crystal  space group  theory  result  lab value
MnGa  I41/amd  r²SCAN  μ_0M_s 1.29 T; P(EF) -35 %  MnGa (L1_0, P4/mmm): saturation magnetisation = 0.78 T
Ba5RhAu2O  Cmc21  r²SCAN  product of resistivity and electron mean free path along the least favourable axis 66.1 ×10⁻¹⁶ Ω m²  -